LiMgSeCl in R3m, No. 160
functional: PET-OMAD-S (machine-learned potential)
lowest optical phonon frequency at Γ (imaginary shown as negative): 60.36 cm-1
lattice thermal conductivity (κxx + κyy + κzz)/3 at 300 K: 3.722 W/m-K
lattice thermal conductivity perpendicular to the c axis at 300 K: 4.204 W/m-K
lattice contribution to the c-axis thermal conductivity at 300 K: 2.758 W/m-K
average lattice thermal conductivity of the isotopically pure crystal at 300 K: 3.796 W/m-K

YGaO3 in R-3c, No. 167
functional: HISS
lowest optical phonon frequency at Γ (imaginary shown as negative): -114.5 cm-1

CaPbHf2O6 in Imm2
functional: r2SCAN
remark: doubtful: two programs disagree under PBEsol
lowest optical phonon frequency at Γ (imaginary shown as negative): -39.56 cm-1

CSi3 in P3m1
functional: PBEsol
lowest optical phonon frequency at Γ (imaginary shown as negative): 66.90 cm-1